Calculations on TiWCr2C2 in P4mm with SevenNet-0 (machine-learned potential) yield a cell volume per atom of 10.9 Å^3/atom.
Calculations on CsCl-type VMn (under biaxial strain of -2% in the (001) plane) with PET-OMat-S (machine-learned potential) yield an E_strained − E_unstrained of 15.40 meV/atom and an average in-plane stress (tensile positive) of -10.71 GPa.